Simulation summary

r2SCAN predicts that a neutral Zr-on-Ir antisite (Zr_Ir) in CaIr₂Zr (P4/mmm, No. 123) (32-atom cell) has a mean outward shift of the defect site's first shell of neighbours of 0.029 Å and a largest shift of a host atom of 0.202 Å. r2SCAN predicts that a neutral Ni-on-Pt antisite (Ni_Pt) (site 1 of 2) in Ni₈PdPt₆ (C2/m, No. 12) (30-atom cell) has a mean outward shift of the defect site's first shell of neighbours of -0.040 Å and a largest shift of a host atom of 0.090 Å. r2SCAN predicts that a neutral Rh vacancy in NbRh2Zn (I4/mmm) (32-atom cell) has a mean outward shift of the defect site's first shell of neighbours of -0.030 Å and a largest shift of a host atom of 0.062 Å. r2SCAN predicts that a neutral Ti vacancy (V_Ti) (12-fold site) in CuGa₂Ti₆ (P6̄2m, No. 189) (27-atom cell) has a mean outward shift of the defect site's first shell of neighbours of -0.050 Å and a largest shift of a host atom of 0.332 Å. r2SCAN predicts that a neutral Se vacancy (V_Se) (site 3 of 3) in Pb₈S₅Se₃ (Pm, No. 6) (32-atom cell) has a mean outward shift of the defect site's first shell of neighbours of -0.130 Å and a largest shift of a host atom of 0.324 Å. r2SCAN gives a neutral As-on-P antisite (As_P) in AsGa₃PSb (Pmn2₁, No. 31) (24-atom cell) a mean outward shift of the defect site's first shell of neighbours of 0.063 Å and a largest shift of a host atom of 0.075 Å. r2SCAN predicts that a neutral Pd-on-Zn antisite (site 2 of 3) in MgPd4Zn3 (P4/mmm) (32-atom cell) has a mean outward shift of the defect site's first shell of neighbours of 0.013 Å and a largest shift of a host atom of 0.116 Å. r2SCAN predicts that a neutral Co vacancy (V_Co) (next to 8 Co, 1 Nb, 1 Ta and 2 Ti) in Co₉NbTaTi (Amm2, No. 38) (24-atom cell) has a mean outward shift of the defect site's first shell of neighbours of -0.014 Å and a largest shift of a host atom of 0.112 Å. r2SCAN gives a neutral N vacancy (V_N) (site 5 of 6) in HfN₆Ta₃ (P2₁/m, No. 11) (40-atom cell) a mean outward shift of the defect site's first shell of neighbours of -0.001 Å and a largest shift of a host atom of 0.297 Å. r2SCAN gives a neutral Mg-on-In antisite (Mg_In) (site 4 of 4) in In₉Mg₂Sr (P4/mmm, No. 123) (24-atom cell) a mean outward shift of the defect site's first shell of neighbours of -0.050 Å and a largest shift of a host atom of 0.519 Å. HSE06 gives a neutral S vacancy (V_S) in Ga₂SSe₂ (Cc, No. 9) (30-atom cell) a mean outward shift of the defect site's first shell of neighbours of -0.385 Å and a largest shift of a host atom of 0.495 Å. r2SCAN gives a neutral Ge-on-Pd antisite (Ge_Pd) in Ge₂PdYZn (I4̄m2, No. 119) (25-atom cell) a mean outward shift of the defect site's first shell of neighbours of 0.024 Å and a largest shift of a host atom of 0.108 Å.